1. AsMoP2TaW (Cm, No. 8): LDA formation energy -0.59 eV/atom